Compound; Symmetry; Theory; ΔH_f [eV atom⁻¹]
half-Heusler PtTiGe; #216; DFT (r2SCAN); -0.97
Sn2NaP2; #166; DFT (r2SCAN); -0.28